Simulation summary

r2SCAN+rVV10 gives EtOH adsorbed on bare β-Si3N4(10-10) (coverage 0.76 per nm², intact) (remark: a bond of the surface opens) an adsorbate net charge from Bader analysis of 0.02 e and a ΔE_vac on adsorption of -1.39 eV.

HSE06 gives a magnesium-for-tin substitution in inverse spinel zinc orthostannate in P4122, No. 91 a lowest stable charge state of -2 e.

PBEsol predicts that the band of the O-H stretch of hydrogen-bonded OH bonded to Si (the lower in wavenumber of 2 such; one mode per cell) at the reacting site before the step Zr-O-H* + HfCl4 → Zr-O-HfCl3* + HCl (earlier: ZrCl4 binds at O-H and loses Cl as HCl, then H2O replaces the grafted group's Cl with OH, releasing HCl (three times)) on hydroxylated α-cristobalite SiO2(101) (single silanols, 4.9 OH/nm²) (cell area 1.6 nm²) has a bond length averaged over the stretching bonds of 1.006 Å.

TASK on r2SCAN+rVV10 geometries predicts that a polar orthorhombic HfO2(111) thin film (space group Pca2_1) with gold (111) top and bottom electrodes shorted together (6-cation-layer monodomain film, abrupt interfaces, face-centered cubic gold strained to match, cubic fluorite as the polarization reference) (remark: not checked against measurements; the electrode is strained by up to 7.7%; an electrode reconstructed) has an out-of-plane E-field in the film (negative if depolarizing) of -4.6 MV/cm.

r2SCAN+rVV10 predicts that wz-ZnO with a cation-site Mn concentration of 16.7% (unstressed, disorder represented by a single Zn40Mn8O48 quasirandom cell) has a mass per unit volume of 5.540 g/cc.

HSE06 gives an O vacancy in the near-interface region of SiO2 on polar-face 4H-SiC (2.6 Å into the amorphous SiO2 from interface 2, the C face, (000-1), of 4H-SiC against SiO2, total charge 0, reaction: Si-Si + H2 → Si-H + H-Si) (remark: one path at one site in one model; not checked against measurements) a forward activation energy of 2.03 eV, a reverse barrier of 3.48 eV and an energy difference between final and initial states, E_f − Ei of -1.44 eV.

optB88-vdW//rev-vdW-DF2 gives cleavage of SiH3Cl* into SiH3* + Cl* on a NbSi2(10-12) slab terminated by Si and pre-covered by 3.9 N(CH3)2 per nm² (surface cell area 1.53 nm²) (remark: the same calculation in rev-vdW-DF2 missed its lab check on clean surfaces' barriers; the layer rearranges into a higher form than its reference, and a lower one may exist; any barrier to entering the layer is left out; only an estimate, as no saddle converged) a transition-state energy referenced to the vapour-phase reactant of 0.10 eV.

HSE06 on r2SCAN geometries predicts that an O atom (bonded to 3 In; 2.90 Å from the defect) (the higher in coupling of 2 such) at interstitial H (charge -1; as H on metal; nearest metals In at 1.8 Å, In at 2.2 Å, In at 2.8 Å, Ga at 3.6 Å and In at 3.6 Å) in amorphous InGaZnO_x (In/Ga/Zn molar ratio 3/1/1) (remark: such values missed their lab check; a learned potential made the glass; the structure isn't a minimum in HSE06; usually not the lowest form at this charge; includes a lasting rearrangement of the glass) has a ¹⁷O NMR quadrupolar coupling parameter C_Q of 4.96 MHz.